Calculations on Zr on Ti's site in rutile TiO2 (P42/mnm) (charge 0) with r²SCAN (remark: such values missed their lab check, which had only other elements) yield a Ti 2p core-electron binding energy shift ΔCEBE referenced to defect-free bulk (initial-state model, mean of 2 atoms at a distance of 3.0 Å from the defect centre) of -0.13 eV. Calculations on gaseous ZrF2(NH2) (name: amidodifluorozirconium) with ωB97M-V//ωB97X-D3(BJ) yield a Zr(4d) character of the hole left by vertical ionisation of 62 %, a Zr(5s) character of the hole left by vertical ionisation of 34 % and a root-mean-square radius of the orbital emptied on vertical ionisation of 1.6 Å. With PBEsol ΔSCF on r²SCAN+rVV10 geometries, we obtain for a Si atom (bonded to 2 H and 2 N) of intact adsorbed SiH2(NHtBu)2 on bare CoSi2(111), ending in a Si-Co-Si trilayer (coverage 0.91 per nm²) (remark: not checked against measurements; at best metastable, as a reacted form is lower) a core-level Si 2p3/2 binding-energy shift (relative to Si bonded to 2 H and 2 N in gaseous SiH2(NHtBu)2, after adding the adsorbate-free surface's work function) of 0.00 eV. Calculations on La_Si in 3C-silicon carbide (F-43m, cubic) (charge -1) with GGA-PBEsol (remark: from a small supercell, whose images affect the defect strongly) yield a separation between the lanthanum atom and each of its 4 nearest carbon atoms of 2.27 Å and a stretching force constant between lanthanum and each of its 4 nearest carbon atoms of 10.7 eV/Å². Calculations on an O atom (bonded to 1 H at 1.07 Å and 3 Ga at 1.92 to 2.09 Å; bonded to the added H; 3.7 Å into the β-Ga2O3 from the interface) at an O vacancy with added H (charge +3; 4.6 Å into the β-Ga2O3 from the interface) in a stack of amorphous Al2O3 on the (-201) surface of β-Ga2O3 with HSE06 ΔSCF (remark: atoms' shifts narrowly missed their lab check; one small model of the interface; the glass has partly ordered; includes a wider rearrangement of the stack; atoms move off their sites; the passivant doesn't stay bonded at the defect) yield an O 1s binding energy shift with respect to the same atom without the defect of 2.30 eV. Calculations on substitutional Ag on the W site in amorphous WN (mean over sites) with RPBE on r²SCAN geometries (remark: not checked against measurements; a learned potential made the glass; some hops differ from the host atom's; sites were chosen for an easy hop of the host's atom) yield an E_bind to an adjacent W vacancy (> 0 for attraction) of -0.15 eV. With harmonic transition-state theory on r²SCAN+rVV10//rev-vdW-DF2, we obtain for the WOF4* + SiI3* → WOF3* + SiFI3* step on the (112) surface of tetragonal WSi2 with Si termination (remark: the same calculation in rev-vdW-DF2 missed its lab check on barriers; further bonds break past the saddle) a log10 of the forward rate coefficient in s⁻¹ per surface site at 200 °C, for unit coverages of the reactants of 8.2, a log10 of the forward rate coefficient in s⁻¹ per surface site at 300 °C, for unit coverages of the reactants of 9.0, a log10 of the forward rate coefficient in s⁻¹ per surface site at 400 °C, for unit coverages of the reactants of 9.6 and a log10 kb (s⁻¹ per site, unit coverages) at 300 °C of -0.2. Calculations on an O atom (bonded to 3 Al at 1.75 to 1.99 Å; 1.8 Å into the amorphous Al2O3 from the interface) in a stack of amorphous Al2O3 capped with amorphous HfO2 with HSE06 ΔSCF (remark: atoms' shifts narrowly missed their lab check; one small model of the interface; the band offset between the layers probably has the wrong sign) yield an O 1s core-level shift with respect to the mean binding energy in the a-HfO2 interior of 0.96 eV.